Calculated properties

Ag2F5(100) surface (space group C2/c), 13.5 Å film | DFT-PBEsol | work function 7.04 eV
TlLiSe2(110) surface (space group I-42d), 10.5 Å film | sX-LDA | ionization energy 6.54 eV
Ta2ZrSi2(101) surface (space group P4/mbm), 9.3 Å film | MACE-MPA-0 (machine-learned potential) | surface energy 2.37 J/m2
U2S3OCl4 (space group R3m) | r2SCAN+D3(BJ) | formation energy -1.58 eV/atom
Ti2CO (space group I4_1/amd) | PBEsol+DMFT | largest lasting moment of a d shell in the paramagnet 0.064 μB | largest instantaneous moment of a d shell 1.502 μB | mass enhancement of the quasiparticles 1.184
Ni8Cu3 (space group C2/m), (100) surface, 7.5 Å film | DFT-HSE06 (remark: doubtful) | work function 4.26 eV
SrSiV2O8 (space group P-3) | DFT (LDA) | calculated band gap 2.78 eV
Cd4Ca3 (space group Immm) | DFT-HSE06 | density of states within about 0.4 eV of the Fermi level 0.568 states/eV per atom | shear modulus (Hill average) 18.26 GPa | Young's modulus (Hill average) 45.89 GPa | highest zone-centre vibration of the computed cell 168.2 cm⁻¹ | Poisson's ratio (Hill average) 0.257 | longitudinal speed of sound in a polycrystal 3.462 km/s
Cr3CAs(110) surface (space group Cmcm), 8.4 Å film | DFT-HSE06 (remark: not the ground state) | calculated band gap 0.00 eV
FeSi-type ruthenium monosilicide (space group P2_13), Rh_Ru defect, 1 in 16 | DFT-r2SCAN | substitution energy -0.02 eV
MoPAs (space group C2/m), (110) surface, 8.9 Å film | DFT-PBEsol | density of states within about 0.2 eV of the Fermi level 0.512 states/eV per atom
ordered In0.8Ga0.2As0.4Sb0.6(100) surface (space group I-4m2), 4.4 Å film | DFT-r2SCAN | surface energy 0.40 J/m2